Task: estimate the PET-MAD-S 1.6 (machine-learned potential) result for MgCu₂O₃ (No. 59) (+4.5% shear, axes [100] and [001]).
Answer: ΔE vs. the undeformed cell 3.780 meV/atom and tangential stress 2.690 GPa

Q: What does r²SCAN give for Zr₄Te₅S (No. 12) (biaxial ε∥ = +1.5%, (010) plane)?
A: The ΔE vs. the undeformed cell is 3.953 meV/atom and the mean in-plane stress (negative in compression) is 1.565 GPa.

Task: estimate the CHGNet 0.3.0 (machine-learned potential) result for ScNi5 (P6/mmm) (+4.5% shear strain between [1-100] and [11-20]).
Answer: ΔE vs. the undeformed cell 3.752 meV/atom and tangential stress 2.198 GPa

Task: estimate the GGA-PBEsol result for Bi2O3 (P-421c) (+1% biaxial strain in the (001) plane, other dimensions held).
Answer: ΔE vs. the undeformed cell 0.249 meV/atom and mean in-plane stress (negative in compression) 0.627 GPa

Q: What does r2SCAN+SOC give for UNi₅ (No. 216) (biaxial ε∥ = +1.5%, (111) plane)?
A: The ΔE vs. the undeformed cell is 5.641 meV/atom and the mean in-plane stress (negative in compression) is 4.785 GPa.

Q: What does PET-OMat-S (machine-learned potential) give for CeIr3 (R-3m) (+0.8% uniaxial strain along [11-20])?
A: The ΔE vs. the undeformed cell is 0.398 meV/atom and the uniaxial tensile stress (negative in compression) is 1.102 GPa.

Q: What does GGA-PBEsol give for Hf2Ge (I4/mcm) (+3% uniaxial strain along [110]) (remark: doubtful)?
A: The ΔE vs. the undeformed cell is 10.76 meV/atom.

Q: What does GGA-PBEsol give for La₅CoSn (No. 123) (biaxial ε∥ = -3.6%, (001) plane)?
A: The ΔE vs. the undeformed cell is 19.11 meV/atom and the mean in-plane stress (negative in compression) is -3.057 GPa.

Task: estimate the MACE-MPA-0 (machine-learned potential) result for RhSn4 (P3121) (+2% biaxial strain in the (11-20) plane).
Answer: ΔE vs. the undeformed cell 6.569 meV/atom and mean in-plane stress (negative in compression) 2.161 GPa

Q: What does MACE-MPA-0 (machine-learned potential) give for BaAu₂AlGa (No. 25) (+1.2% shear, axes [010] and [001])?
A: The ΔE vs. the undeformed cell is 0.294 meV/atom and the tangential stress is 0.337 GPa.

Q: What does GGA-PBEsol give for Co₇Pd (No. 187) (+1% biaxial strain in (101̄0), no Poisson relaxation) (remark: doubtful)?
A: The ΔE vs. the undeformed cell is 3.494 meV/atom.

Q: What does EAM (force field) give for Ag (No. 225) (biaxial ε∥ = -0.75%, (110) plane)?
A: The ΔE vs. the undeformed cell is 1.072 meV/atom and the mean in-plane stress (negative in compression) is -1.347 GPa.

Task: estimate the SevenNet-l3i5 (machine-learned potential) result for Sr₄Ni₃PdIn₄ (No. 6) (biaxial ε∥ = -2%, (010) plane).
Answer: ΔE vs. the undeformed cell 2.788 meV/atom and mean in-plane stress (negative in compression) -0.938 GPa

Task: estimate the SevenNet-l3i5 (machine-learned potential) result for TiVGe4 (F222) (+2.4% biaxial strain in the (001) plane).
Answer: ΔE vs. the undeformed cell 10.24 meV/atom and mean in-plane stress (negative in compression) 4.126 GPa

Q: What does LDA give for Ge₇Si (No. 8) (uniaxial strain ε = +2.25% along [100])?
A: The ΔE vs. the undeformed cell is 4.789 meV/atom and the uniaxial tensile stress (negative in compression) is 3.015 GPa.

Q: What does GGA-PBEsol give for Pt₃Pd₂In (No. 70) (biaxial ε∥ = -2%, (001) plane) (remark: doubtful)?
A: The ΔE vs. the undeformed cell is 11.75 meV/atom.